C on O's site with added F near the interface of amorphous Al2O3 on amorphous InGaZnO4, 6.3 Å into the amorphous InGaZnO4 from interface 2 by HSE (remark: one site in one model; includes a wider rearrangement of the stack; a lower state of another sort isn't counted; an unsure charge correction; its depth differs with its charge; not checked against measurements) => binding energy (positive if bound) relative to interstitial F 6.3 Å into the amorphous InGaZnO₄, Fermi level at the VBM of amorphous InGaZnO₄ 0.25 eV, binding energy (positive if bound) relative to interstitial F 6.3 Å into the amorphous InGaZnO₄, Fermi level at mid-gap of amorphous InGaZnO₄ 0.25 eV, F binding energy relative to interstitial F 6.3 Å into a-InGaZnO₄, positive if bound, EF at the CBM of a-InGaZnO₄ 1.03 eV